Calculated properties

## NbSn2 (Fddd)
DFT-PBEsol results
net magnetization: 0.00 Bohr magnetons per atom

## hexagonal ordered Hf0.25Zr0.75 (P6_3/mmc, No. 194)
DFT (r2SCAN) results
net magnetization: 0.00 Bohr magnetons per atom

## tetragonal La8Pb5Ge (I-4, No. 82)
DFT (r2SCAN) results
net magnetization: 0.00 Bohr magnetons per atom

## tetragonal Sc2O (I4_1/amd, No. 141)
DFT (r2SCAN) results
net magnetization: 0.00 Bohr magnetons per atom